First-principles data

r2SCAN predicts that the 193Ir Mössbauer spectrum of ThIr3B2 (P6/mmm) has an Ir Mössbauer isomer shift with respect to iridium metal of 0.09 mm/s.

r2SCAN predicts that the 193Ir Mössbauer spectrum of PtIrLa3 (C2/m, No. 12) has an Ir Mössbauer isomer shift with respect to iridium metal of 3.45 mm/s.

r2SCAN predicts that the 193Ir Mössbauer spectrum of IrRuZrMg (F-43m, No. 216) has an Ir Mössbauer isomer shift with respect to iridium metal of 0.83 mm/s and a ΔE_Q(Ir) of 0.00 mm/s.

r2SCAN gives the 193Ir Mössbauer spectrum of IrRhRuTi (Pmmm, No. 47) an Ir Mössbauer isomer shift with respect to iridium metal of 1.31 mm/s.

r2SCAN gives the 193Ir Mössbauer spectrum of Ir2Tm5 (C2/c, No. 15) an Ir Mössbauer isomer shift with respect to iridium metal of 2.81 mm/s.

r2SCAN predicts that the 193Ir Mössbauer spectrum of IrAlYO6 (P-31c, No. 163) has an Ir Mössbauer isomer shift with respect to iridium metal of 0.86 mm/s.

r2SCAN predicts that the 193Ir Mössbauer spectrum of Au2IrSc3 (P4/mmm, No. 123) has an Ir Mössbauer isomer shift with respect to iridium metal of 1.30 mm/s.

r2SCAN predicts that the 193Ir Mössbauer spectrum of Nb2VIr (P42/mmc) has an Ir Mössbauer isomer shift with respect to iridium metal of 1.82 mm/s.

r2SCAN predicts that the 193Ir Mössbauer spectrum of IrYGe2 (Immm, No. 71) has an Ir Mössbauer isomer shift with respect to iridium metal of 0.17 mm/s.

r2SCAN predicts that the 193Ir Mössbauer spectrum of CaTi2IrO8 (Cmmm) has an Ir Mössbauer isomer shift with respect to iridium metal of 0.64 mm/s.

r²SCAN+rVV10 gives the 193Ir Mössbauer spectrum of Ba2IrSnN (P4/mmm) an Ir Mössbauer isomer shift with respect to iridium metal of 1.81 mm/s.

r2SCAN gives the 193Ir Mössbauer spectrum of Ga5Ir2Sc5 (Immm, No. 71) an Ir Mössbauer isomer shift with respect to iridium metal of 0.67 mm/s.

r2SCAN predicts that the 193Ir Mössbauer spectrum of In4Ir4Ba3 (I-43m, No. 217) has an Ir Mössbauer isomer shift with respect to iridium metal of -0.21 mm/s.

r2SCAN predicts that the 193Ir Mössbauer spectrum of NbIrSr2O6 (P21/m, No. 11) has an Ir Mössbauer isomer shift with respect to iridium metal of -2.05 mm/s.

r2SCAN predicts that the 193Ir Mössbauer spectrum of IrPdCoO6 (P-31c, No. 163) has an Ir Mössbauer isomer shift with respect to iridium metal of 0.64 mm/s.

r2SCAN gives the 193Ir Mössbauer spectrum of IrNi14Mg (Amm2, No. 38) an Ir Mössbauer isomer shift with respect to iridium metal of 1.19 mm/s.

r2SCAN predicts that the 193Ir Mössbauer spectrum of IrLa4Ca (P21/m, No. 11) has an Ir Mössbauer isomer shift with respect to iridium metal of 3.00 mm/s.

r2SCAN predicts that the 193Ir Mössbauer spectrum of InIrLa2C (P4/mmm, No. 123) has an Ir Mössbauer isomer shift with respect to iridium metal of 1.33 mm/s.

r2SCAN predicts that the 193Ir Mössbauer spectrum of Pt2IrB2 (C2/m, No. 12) has an Ir Mössbauer isomer shift with respect to iridium metal of -0.33 mm/s.

r2SCAN predicts that the 193Ir Mössbauer spectrum of IrNiSi2 (Pmc21, No. 26) has an Ir Mössbauer isomer shift with respect to iridium metal of -0.14 mm/s.

r2SCAN gives the 193Ir Mössbauer spectrum of Al4IrYSi2 (P4/mmm, No. 123) an Ir Mössbauer isomer shift with respect to iridium metal of 1.17 mm/s.

r2SCAN gives the 193Ir Mössbauer spectrum of Ir2CrNa2S6 (C2/m, No. 12) an Ir Mössbauer isomer shift with respect to iridium metal of -0.66 mm/s.

r2SCAN predicts that the 193Ir Mössbauer spectrum of SrRuIrSi2 (I-4m2) has an Ir Mössbauer isomer shift with respect to iridium metal of 0.06 mm/s.

r2SCAN gives the 193Ir Mössbauer spectrum of IrHo3 (Pnma, No. 62) an Ir Mössbauer isomer shift with respect to iridium metal of 2.75 mm/s.